According to r2SCAN+rVV10, a ZrTi₂N₃(101̄0) slab [No. 164] (10.6 Å film) has a vacuum work function of 4.09 eV.